| Compound | Symmetry | Functional | Result |
|---|---|---|---|
| BaPtP₂ | P2/m, no. 10 | HSE | average DOS within approximately ±0.2 eV of the Fermi level 0.065 states/eV per atom; GH 40.59 GPa; Young's modulus (Voigt–Reuss–Hill average) 103.3 GPa; Poisson's ratio (Hill) 0.273; longitudinal wave velocity of the polycrystalline aggregate 4.297 km s⁻¹; aggregate shear-wave velocity VS 2.402 km s⁻¹ |
| SnZnSe₂ | R3m, no. 160 | r2SCAN0 | theoretical bandgap 1.62 eV |